Within r2SCAN with HSE06 band edges, Nd on Ag's site in BaAgSeF [P4/nmm] (in the growth that favours it most) is found to have a ΔE_f(q = +2) with the Fermi energy at the VBM of 0.41 eV.